First-principles data

formula, symmetry, case, method, remark, result
inverse spinel Zn₂SnO₄, #91, Na_{Sn}, hybrid DFT (HSE06), this charge state isn't settled, "dNN(Na–O) at q = +3 2.21 Å; Na off-site displacement, q = +3 2.17 Å; dNN(Na–O) at q = 0 2.15 Å; Na off-site displacement, q = 0 0.27 Å; dNN(Na–O) at q = -1 2.17 Å; Na off-site displacement, q = -1 0.27 Å"
B-Nb2O5, C2/c, Na on Nb's site, DFT (r2SCAN), -, "dNN(Na–O) at q = 0 2.16 Å; Na off-site displacement, q = 0 0.23 Å; dNN(Na–O) at q = -4 2.14 Å; Na off-site displacement, q = -4 0.11 Å"